compound  space group  system  functional  remark  result
α-quartz SiO2  -  silicon-site technetium, charge +2, spin 1/2, about C2 symmetry, nucleus: O with 2 Si at 1.58 to 1.63 Å, 4.1 Å from the atom with the most spin, mean of 2 alike  r2SCAN on HSE06 geometries  -  ¹⁷O nuclear quadrupole coupling e²Qq/h -5.26 MHz; Voronoi atomic spin population ρ 0.004 electrons
InGaZnO4  P2/m  gallium-site cobalt, Ga and Zn ordered in rows, charge 0, spin 2, about Cs symmetry, nucleus: O with 1 Ga at 1.88 Å, 2 Zn at 1.97 Å and 1 Co at 2.16 Å, 2.16 Å from the atom with the most spin  HSE  the sign means little, as η is near 1  ¹⁷O nuclear quadrupole coupling e²Qq/h -2.32 MHz; η_EFG 0.92
alpha-Al2O3  R-3c  aluminum-site copper, charge +1, spin 1/2, about C1 symmetry, nucleus: O with 1 Cu at 1.86 Å and 3 Al at 1.90 to 2.05 Å, 1.86 Å from the atom with the most spin  r2SCAN on HSE06 geometries  -  ¹⁷O nuclear quadrupole coupling e²Qq/h -8.56 MHz; Voronoi atomic spin population ρ -0.023 electrons
baddeleyite-type HfO2  -  hafnium-site tungsten, charge +1, spin 1/2, about C1 symmetry, nucleus: O with 1 W at 1.91 Å and 2 Hf at 2.15 to 2.19 Å, 1.91 Å from the atom with the most spin  r2SCAN on HSE06 geometries  -  ¹⁷O nuclear quadrupole coupling e²Qq/h 2.65 MHz; Voronoi atomic spin population ρ 0.031 electrons
bixbyite In2O3  -  hydrogen interstitial defect neighboring a fluorine interstitial defect, charge +1, spin 1/2, about C1 symmetry, nucleus: O with 4 In at 2.22 to 2.27 Å and 1 O at 2.45 Å, with the most spin  r2SCAN on HSE06 geometries  the defect's images may have set the spin's place  ¹⁷O nuclear quadrupole coupling e²Qq/h -6.80 MHz; Voronoi atomic spin population ρ 0.373 electrons
HfZrO4  Pc  Cu on Hf's site, polar orthorhombic phase, Hf and Zr in alternate (001) planes, charge +1, spin 2, about C1 symmetry, nucleus: O with 1 Cu at 1.98 Å, 2 Zr at 2.14 to 2.34 Å and 1 Hf at 2.24 Å, 1.98 Å from the atom with the most spin  r2SCAN on HSE06 geometries  this charge is never the stable one; a lower, rearranged state exists  ¹⁷O nuclear quadrupole coupling e²Qq/h -4.13 MHz; Voronoi atomic spin population ρ 0.191 electrons
hexagonal La2O3  -  oxygen-site nitrogen, charge 0, spin 1/2, on the O site with 6 La at a mean 2.73 Å, about D3d symmetry, nucleus: O with 4 La at 2.35 to 2.44 Å, 5.05 Å from the atom with the most spin, mean of 6 alike  r2SCAN on HSE06 geometries  -  ¹⁷O nuclear quadrupole coupling e²Qq/h -0.46 MHz; Voronoi atomic spin population ρ 0.006 electrons
monoclinic ZrO2  P21/c  zirconium-site titanium, charge +1, spin 1/2, about C1 symmetry, nucleus: O with 1 Ti at 2.07 Å and 2 Zr at 2.26 to 2.30 Å, with the most spin  r2SCAN on HSE06 geometries  a lower, rearranged state exists  ¹⁷O nuclear quadrupole coupling e²Qq/h -12.1 MHz; Voronoi atomic spin population ρ 0.739 electrons